formula; space group; system; theory; result
Ta5Ag3; C2/m; +1.6% equibiaxial strain in (010); TPSS; density of states within about 0.2 eV of the Fermi level 0.858 states/eV per atom
Ce2Ru2Al2C; C2/m; uniaxial strain ε = -1% along [100]; SevenNet-0 (machine-learned potential); volume 18.8 Å³ per atom
LiZrCoPb; P4/nmm; -; HSE; density of states within about 0.4 eV of the Fermi level 0.374 states/eV per atom
Rb3RhO4; I4/mmm; uniaxial strain ε = -1% along [100]; HSE; largest spin moment on one atom 0.918 μB
C4Cl3CoO4Si; R3; -; LDA+U; volume 16.6 Å³ per atom
La2Mn2CGa2; C2/m; -; GGA-PBEsol; "density of states within about 0.2 eV of the Fermi level 0.856 states/eV per atom; spin polarisation near the Fermi level -41.71 %; largest spin moment on one atom 1.707 μB"
scandium sesquiselenide (Sc2Se3); Pnma; -; rev-vdW-DF2; volume 20.9 Å³ per atom
In3AlN3As; P3m1; -; r²SCAN; energy of formation -0.25 eV per atom